Computed values

At the r²SCAN+U level, the (001) surface of FeTa2O6 in P42/mnm (ending in half a plane of FeO2 over Ta) shows an isotropic part of the surface stress tensor (positive for tension) of -2.0 N/m.